According to WC, AgAuIn2 (space group Amm2) has a computed E_gap of 0.00 eV.